Formula; Space group; System; Theory; Remark; Result
H2O on Mo(321) in the presence of preadsorbed Cp (2.4 × 10¹⁴ cm⁻²); -; slab cell with a surface area of 1.67 nm²; rev-vdW-DF2; the layer has a lower arrangement that the search missed; "adsorbate net charge from Bader charge analysis -0.10 e; ΔΦ (after minus before adsorption) 0.02 eV; highest harmonic wavenumber of the adsorbate 3527 cm⁻¹"
reaction Al(CH3)* → Al* + CH3* on Al/Rh-terminated RhAl(110) precovered with 4.0 Cl per nm²; -; slab cell with a surface area of 1.01 nm²; optB88-vdW//rev-vdW-DF2; "this method puts whole depositions too far uphill; the layer rearranges into a higher form than its reference, and a lower one may exist; an adsorbed state may be short-lived"; energy change of the surface reaction, each species adsorbed on its own 1.47 eV
La-decorated O vacancy (2 adjacent Hf replaced with 2 La) in the vicinity of the a-HfO2-on-a-SiO2 interface; -; within non-crystalline HfO2, 1.2 Å from interface no. 1; HSE06 hybrid DFT; "one site in one model; shallow levels aren't counted; a nearby site is lower; a lower state of another sort isn't counted"; "stable charge state at the VBM of amorphous HfO2 0.00 e; defect charge state with the Fermi level at the conduction band edge of amorphous HfO2 -2 e"
α-quartz SiO2; P3221; Al at the Si position next to As at the Si position, total spin moment of 1 μB in the -1 charge state and 0 μB in the -2 charge state; HISS; "one charge is never the lowest (negative U); the pair isn't bound at some charges; such values missed their lab check"; "Franck–Condon relaxation energy in charge state -1 after a vertical transition from charge state -2 1.75 eV; Huang–Rhys factor in charge state -1, starting from the geometry of charge state -2 42; ħω_eff, charge state q = -1, along the -1/-2 configuration coordinate 36 meV; Franck–Condon relaxation energy in charge state -2 after a vertical transition from charge state -1 2.03 eV; Huang–Rhys factor in charge state -2, starting from the geometry of charge state -1 46; ħω_eff, charge state q = -2, along the -1/-2 configuration coordinate 39 meV"
alpha-Al2O3; R-3c; interstitial Rh, charge +2, spin 1/2, about Ci symmetry, nucleus: Al with 6 O at 1.82 to 1.99 Å, 3.73 Å from the atom with the most spin, mean of 2 alike; DD-PBE0 on HSE06 geometries; the isotropic part lacks core polarization; "a_iso(²⁷Al) 6.19 MHz; ²⁷Al dipolar hyperfine coupling b (A∥ = a_iso + 2b) 1.07 MHz"
hexagonal tantalum nitride (TaN); P-62m; Os at the N position; optB86b-vdW on r²SCAN geometries; "not checked against measurements; may not be converged with the cell's size"; solution energy of Os relative to bulk Os and N2 8.74 eV
Ir(CH2CHCH2)3* dissociation into Ir(CH2CHCH2)2* and CH2CHCH2* on H-precovered Ir(211) (5.5 H/nm²); -; slab cell with a surface area of 1.82 nm²; harmonic transition-state theory on rev-vdW-DF2; "this method missed its lab check on clean surfaces' barriers; any barrier to entering the layer is left out; may be too fast, as any rise to the separated fragments isn't counted"; log10 of the reactive sticking coefficient at 300 °C, neglecting site blocking by the layer 0.0
H2O adsorbate on Rh(111) precovered with acetylacetonate (acac) at an areal density of 1.9 nm⁻²; -; 1.57 nm² cell, acac: acetylacetonate; RPBE//rev-vdW-DF2; "the same calculation in rev-vdW-DF2 missed its lab check on clean surfaces; the clean surface's cell may differ in width"; shift in adsorption energy vs. the clean surface (positive if weaker) -0.11 eV
otherwise hydrogen-terminated Si(110) surface; -; reaction CH3* + H* → CH4(g) (recombinative desorption) at two top atoms that face each other across a trough (Ge-CH3 and Ge-H), in-plane supercell area 1.25 nm²; transition-state theory on rev-vdW-DF2//r²SCAN+rVV10; "r2SCAN+rVV10 missed its lab check on barriers; a state with two lone dangling bonds may have a lower, spin-polarized form"; "log10 of the rate constant in s⁻¹ from the start of the path at 400 °C -2.6; log10 of the rate constant in s⁻¹ from the start of the path at 600 °C 1.0; log10 of the rate constant in s⁻¹ from the start of the path at 800 °C 3.3; log10 of the rate constant in s⁻¹ from the start of the path at 1000 °C 4.8"
monoclinic Ga2O3; -; C at the O position next to Zn at the Ga position, charge state 0, 3-fold coordinated O site and 4-fold coordinated Ga site, C1 symmetry; r2SCAN meta-GGA; -; "C-O bond distance at the defect site 1.482 angstrom; total magnetic moment (spin contribution) 1 μB"
gaseous Cu(acac)(N2); -; name: (acetylacetonato)(dinitrogen)copper; G0W0@ωB97X-D3(BJ)//ωB97X-D3(BJ); not checked against measurements; "binding energy of the occupied level numbered 25 from the HOMO, degenerate sets counted once 31.0 eV; binding energy of the occupied level numbered 26 from the HOMO, degenerate sets counted once 35.6 eV"
the aqueous cleavage of the Zr-O bond of Zr(OH)3-OZr(OH)3 (a cluster model of ZrO2) by HF; -; 6 further explicit waters, etchant at 1 mol/L, a path on which the metal first binds the new group; ωB97M-V/SMD//B3LYP-D4; "this method missed its lab check; the vibrations don't confirm a saddle; the metal has fewer neighbors than in many solids, so may react far more easily than its film; the metal may hold too few waters; ωB97M-V's barriers on metals are below measured ones; forms with a further bridge, which can be much lower, were left out"; "activation free energy at 25 °C (largest rise from the reactants or any earlier minimum) 46.4 kJ mol⁻¹; common logarithm of the transition-state theory (TST) rate per bond per second in 1 molar etchant at 25 °C 4.7"
a-Ga-Zn-O (cation ratio Ga:Zn = 5:1); -; "O atom (bonded to 2 Ga and 1 Zn; 3.44 Å from the defect) at two interstitial H from a split H2 (charge 0; as one H on metal and a hydroxyl; the metals nearest to either H are Ga at 1.6 Å, Ga at 2.4 Å, Ga at 2.5 Å, Zn at 2.8 Å and Ga at 3.0 Å)"; r2SCAN meta-GGA; "not checked against measurements; a learned potential made the glass; with the core hole its sign may differ"; "O 1s binding energy shift in the initial-state approximation, relative to the O mean in the pristine film 0.75 eV; ΔEB(O 1s, initial state) with respect to the same site in the defect-free cell 0.40 eV"
SiH3N(CH3)2 + Ga(CH3)3 → SiH2(CH3)(N(CH3)2) + GaH(CH3)2 ligand-transfer reaction in the gas phase; -; -; PW6B95-D3(BJ)//ωB97X-D3(BJ); not checked against measurements; reaction enthalpy ΔHr (298 K) -14.0 kJ mol⁻¹
HfO2(001) (monoclinic, hydroxylated, 7.6 bridging OH/nm²); -; "band of the antisymmetric Hf-O stretch of O bonded to three Hf (mixed with the bend of OH bonded to three Hf; antisymmetric Hf-O stretch of OH bonded to two Hf; the 2nd highest in wavenumber of 3 such; one mode per cell) at the reacting site after the step O-H* + HfCl4 → O-HfCl3* + HCl, 1.1 nm² per periodic cell"; r²SCAN+rVV10; "not checked against measurements; the product may have lower forms; less sure, as it couples to atoms that were held"; infrared band strength per cell for out-of-plane polarisation 3.4 km/mol
a-In-Zn-O (cation ratio In:Zn = 5:1); -; In atom (bonded to 6 O at 2.12 to 2.32 Å), undefected host, quenched structure no. 5; r²SCAN with semicore states; "such values missed their lab check, which had only other elements; a learned potential made the glass"; ¹¹⁵In nuclear quadrupole coupling constant (C_Q) -158 MHz
one He atom on free-standing monolayer 1H-MoS2 with a vacancy of one Mo and three of its S neighbours (cut from the upper face); -; translocation transition state; RPBE-D3(0) on r²SCAN+rVV10 geometries; the defect has reconstructed, with an atom moved to another site; net spin magnetic moment μs 0.00 μB
GaN; P63mc; interstitial Be at the threading mixed (a+c) dislocation, Burgers vector 1/3⟨11-23⟩, line along [0001], glide plane (1-100), lowest core structure found, one defect per 10.4 Å of line; dielectric-dependent r²SCAN hybrid on r²SCAN geometries; "the same calculation in r2SCAN missed its lab check in Si; may not be converged with the cell's size"; Eb to the dislocation (q = +2, Eb > 0 attractive) 3.90 eV
diffusion of the B interstitial or interstitialcy along the Σ5 (310)[001] symmetric tilt grain boundary in diamond-cubic Si; -; q = +1; DD-PBE0; "not checked against measurements; no finite-size charge correction"; "Em along [001] 0.81 eV; Em along [1-30] 0.75 eV; minimum migration barrier over directions, relative to the bulk value -0.07 eV"
zinc-blende GaSb; F-43m; Sb on Ga's site, net spin 1 μB at charge +1 and 0 μB at charge 0; r2SCAN meta-GGA; "one charge would lose its carrier to a band; such barriers missed their lab check, and real ones can be far lower"; "classical activation energy for electron capture at charge +1, from the CC diagram 0.03 eV; Marcus electron-capture barrier, q = +1 0.03 eV; classical hole-capture energy barrier from the crossing of the configuration-coordinate curves, initial charge 0 0.68 eV; non-radiative hole-capture barrier by Marcus theory, starting from charge state 0 0.98 eV"
protolytic elimination of HI from HfI4 + CH3CH2OH to form Hf(CH3CH2O)I3 in the gas phase; -; -; PBE0-D3(BJ)//ωB97X-D3(BJ); the same calculation in ωB97M-V missed its lab check on activation energies; ΔH‡(298 K) relative to separated reactants on the singlet surface -4.3 kJ mol⁻¹
SiH3SiH2 adsorbed on Ru(0001) precovered with 1.3 hfac per nm²; -; 1.59 nm² cell, hfac: hexafluoroacetylacetonate; optB88-vdW//rev-vdW-DF2; "the same calculation in rev-vdW-DF2 missed its lab check on clean surfaces; a bond is so stretched that an adsorbate may be little more than its pieces; an adsorbed state may be short-lived"; ΔEf [SiH4(g)/H2(g) reference] -4.30 eV
a-InGaZnO (In:Ga:Zn = 2:1:1); -; "In atom (bonded to 5 O; 3.04 Å from the defect) at interstitial H (charge +1; as a hydroxyl; nearest metals Zn at 2.6 Å, In at 2.7 Å, In at 3.0 Å, In at 3.0 Å and In at 3.0 Å)"; HSE06 on r²SCAN geometries; "such values missed their lab check, which had only other elements; a learned potential made the glass; includes a lasting rearrangement of the glass"; ¹¹⁵In nuclear quadrupole coupling constant (C_Q) 191 MHz
pristine Al(111); -; ordered monolayer of the thiol C12H23F3S (R-SH → RS* + ½ H2, R = 12,12,12-trifluorododecyl), packing density 4.15 molecules/nm², 2 per supercell; rev-vdW-DF2; -; "n(gauche) for the tail bonds 0 per cell; average number of bonds anchoring the adsorbate to the surface 2 per molecule; mean bond length between adsorbate S and surface Al 2.47 angstrom"
amorphous InGaZnO4 with 6.9 OH per nm²; -; band of the scissor of CH2 bonded to C and Zn (one mode per cell) at the reacting site before the step O-H* + O-ZnEt* → (O)2Zn* + C2H6 (earlier: ZnEt2 binds at O-H and loses Et as C2H6), 1.2 nm² cell; rev-vdW-DF2; "such values missed their lab check in r2SCAN+rVV10; one small patch, and a learned potential made the glass"; wave number (harmonic) 1405 cm⁻¹
breaking of the Ga-N bond in a cluster model of GaN, Ga(OH)F(H2O)-NHGa(OH)2(H2O), on reaction with HF2⁻ in the aqueous phase; -; 3 additional explicit waters, etchant concentration 1 mol/L, via initial coordination of the entering group to the metal; ωB97M-V/C-PCM//B3LYP-D4; "this method missed its lab check; the metal has fewer neighbors than in many solids, so may react far more easily than its film; the metal may hold too few waters; ωB97M-V's barriers on metals are below measured ones; forms with a further bridge, which can be much lower, were left out"; "activation free energy at 25 °C (largest rise from the reactants or any earlier minimum) 65.0 kJ mol⁻¹; common logarithm of the transition-state theory (TST) rate per bond per second in 1 molar etchant at 25 °C 1.4"
O_As near the Al2O3/As-terminated In0.5Ga0.5As(001) interface; -; 4.4 Å deep in In0.5Ga0.5As, measured from interface 1 (upper As-terminated (001) face of In0.5Ga0.5As against Al2O3), 2 Ga + 2 In neighbours; HSE06 hybrid DFT; "one site in one model; one charge is only metastable; this method missed its lab check"; "(+1/0) charge transition level above the VBM of In0.5Ga0.5As 0.68 eV; energy from the +1/0 defect transition level up to the In0.5Ga0.5As CBM -0.16 eV; E(+1/0) − EV, with EV of amorphous Al2O3 4.74 eV; energy from the +1/0 transition level up to the amorphous Al2O3 CBM 0.69 eV"
free-standing wz-ZnO(0001) (bulk space group P6_3mc, thickness of 6 cation layers); -; (2×2) surface cell of 36 Å², F⁻ added to the positive face and H⁺ to the negative face, 2 of each; r²SCAN+rVV10; "not checked against measurements; the bare film is only metastable"; ΔE per surface charge pair added by HF uptake, vs. the bare slab (negative if favorable) -3.467 eV
pyridine adsorbed on hydroxylated monoclinic ZrO2(001), with 7.5 bridging OH per nm²; -; coverage 0.93 per nm², intact; r²SCAN+rVV10; -; "Q_Bader(adsorbate), net 0.06 e; adsorption-induced vacuum level shift -1.11 eV"
step RuCl4* → RuCl3* + Cl* on Cl-precovered CsCl-type RuSi(110) (Ru/Si termination, 6.2 Cl nm⁻²); -; slab cell with a surface area of 0.97 nm²; RPBE//rev-vdW-DF2; "the saddle has no imaginary mode on a rigid slab; the surface itself rearranges; the layer rearranges into a higher form than its reference, and a lower one may exist; the search may have missed a lower arrangement of the layer; the top lies below the separated reactants or products"; ΔΔE_TS (covered − clean, each vs. gas phase) 2.68 eV
gaseous Hf(EtCp)(NMe2); -; name: (dimethylamido)(ethylcyclopentadienyl)hafnium; binary-encounter-Bethe (BEB) theory on G0W0 levels//ωB97X-D3(BJ); "not checked against measurements; spin-contaminated"; "8 eV total electron ionisation (EI) cross-section 1.39 Å²; 10 eV total electron ionisation (EI) cross-section 3.22 Å²; 12 eV total electron ionisation (EI) cross-section 5.21 Å²; 15 eV total electron ionisation (EI) cross-section 8.94 Å²; 20 eV total electron ionisation (EI) cross-section 16.0 Å²; 30 eV total electron ionisation (EI) cross-section 25.6 Å²"
pristine Co(0001); -; "Ge atom (in GeH3; bonded to 3 H, and to 3 Co of the surface) of the adsorbed product of the step GeH4 → GeH3* + H*, 1.19 nm⁻² coverage"; PBEsol ΔSCF on r²SCAN+rVV10 geometries; "its lab check passed, but had no case like this; a 3p hole stands in for the 3d one; the product may have lower forms"; EB(Ge 3d5/2) (EF = 0, calibrated to one experimental line) 29.22 eV